[rev-vdW-DF2] Bi₂Sb₄SeTe₈ in No. 156, +6.75% shear strain between [1-100] and [11-20]: calculated band gap = 0.00 eV
[optB86b-vdW] Si2CAs4 in Aea2: calculated band gap = 0.00 eV
[HSE06] CdZn₄S₃Se₂ in No. 119: calculated band gap = 2.54 eV
[HSE06+D3] CBrN in No. 129, at 0.5 GPa: calculated band gap = 6.47 eV
[r2SCAN] Mn2Pd4InAs in R-3m, on the lattice of Mn2Pd4InSb: calculated band gap = 0.00 eV
[GW (G₀W₀@HSE06)] YScRh₂Te₂ in No. 115: calculated band gap = 0.78 eV
[HSE06] Bi₂GeO₅ in No. 36: calculated band gap = 3.72 eV; vs experiment: Bi2GeO5 (orthorhombic, Cmc21): optical gap 3.35 eV (powder, nanostructure, from absorption edge near 370 nm, nanosheet microflowers, UV-vis diffuse reflectance)
[B3LYP] cesium hexafluororhenate(IV) in No. 164: calculated band gap = 4.29 eV